First-principles data

Within transition-state theory with Eckart tunneling on ωB97M-V//ωB97X-D3(BJ), the gas-phase abstraction Ti(N(CH3)2)2Cl2 + SiH3 → Ti(N(CH3)2)2Cl + SiH3Cl (remark: not checked against measurements; overstated, as the saddle lies below the reactants) is found to have a log10 of the rate constant in cm³ molecule⁻¹ s⁻¹ (100 °C, high-pressure limit) of -15.0, a log10 of the rate constant in cm³ molecule⁻¹ s⁻¹ (200 °C, high-pressure limit) of -14.9, a log10 of the rate constant in cm³ molecule⁻¹ s⁻¹ (300 °C, high-pressure limit) of -14.8 and a log10 of the rate constant in cm³ molecule⁻¹ s⁻¹ (400 °C, high-pressure limit) of -14.7.
the gas-phase ligand-exchange reaction W(CH3)6 + SiH2Cl2 → W(CH3)5Cl + SiH2ClCH3 was studied in transition-state theory with Eckart tunneling on PBE0-D3(BJ)//ωB97X-D3(BJ) (remark: not checked against measurements), where its log10 of the rate constant in cm³ molecule⁻¹ s⁻¹ (100 °C, high-pressure limit) equals -35.0, its log10 of the rate constant in cm³ molecule⁻¹ s⁻¹ (200 °C, high-pressure limit) equals -31.1, its log10 of the rate constant in cm³ molecule⁻¹ s⁻¹ (300 °C, high-pressure limit) equals -28.5 and its log10 of the rate constant in cm³ molecule⁻¹ s⁻¹ (400 °C, high-pressure limit) equals -26.6.
Within transition-state theory with Eckart tunneling on ωB97M-V//ωB97X-D3(BJ), the gas-phase ligand-exchange reaction WH3F3 + SiH4 → WH4F2 + SiH3F (remark: not checked against measurements) is found to have a log10 of the rate constant in cm³ molecule⁻¹ s⁻¹ (100 °C, high-pressure limit) of -18.8, a log10 of the rate constant in cm³ molecule⁻¹ s⁻¹ (200 °C, high-pressure limit) of -17.7, a log10 of the rate constant in cm³ molecule⁻¹ s⁻¹ (300 °C, high-pressure limit) of -17.0 and a log10 of the rate constant in cm³ molecule⁻¹ s⁻¹ (400 °C, high-pressure limit) of -16.4.
Within transition-state theory with Eckart tunneling on CCSD(T)//ωB97X-D3(BJ), the gas-phase ligand exchange WO2Cl2 + BBr3 → WO2BrCl + BBr2Cl (remark: not checked against measurements; its basis overbinds saddles with such heavy atoms, so the barrier is probably too low) is found to have a log10 of the rate constant in cm³ molecule⁻¹ s⁻¹ (100 °C, high-pressure limit) of -19.2, a log10 of the rate constant in cm³ molecule⁻¹ s⁻¹ (200 °C, high-pressure limit) of -18.4, a log10 of the rate constant in cm³ molecule⁻¹ s⁻¹ (300 °C, high-pressure limit) of -17.9 and a log10 of the rate constant in cm³ molecule⁻¹ s⁻¹ (400 °C, high-pressure limit) of -17.5.